tetragonal Ta7Mo [P4/mmm]; DFT (PBEsol); compression modulus: 216 GPa
RbCu2AgTeSe [Cm]; r2SCAN meta-GGA; formation energy per atom: -0.43 eV atom⁻¹
monoclinic NaAuBaSe2 [P2/c]; MACE-MPA-0 (machine-learned potential); average volume per atom: 30.9 A^3/atom
Pt4BP [P4/mmm]; r2SCAN meta-GGA; formation energy per atom: -0.26 eV atom⁻¹